Hf8Ir2AgAu (I4/mmm)
functional: BLYP
remark: doubtful: it includes the strain energy of another functional's geometry
formation energy referenced to the P4/mmm phases of Hf4IrAu and Hf4IrAg: -1.414 meV/atom